Task: estimate the r2SCAN+rVV10 result for the band of the O-H stretch of weakly hydrogen-bonded OH bonded to Al and Si (one mode per cell) at the reacting site after the step O-SiMe3* + AlMe2(OiPr) → O-AlMe(OiPr)* + SiMe4 (earlier: SiMe3(NMe2) binds at O-H and loses NMe2 as HNMe2) on α-cristobalite SiO2(101) with 4.9 single silanols per nm² (1.6 nm² cell) (remark: not checked against measurements; the product may have lower forms).
Answer: IR intensity per cell with the field normal to the surface 0.0 km/mol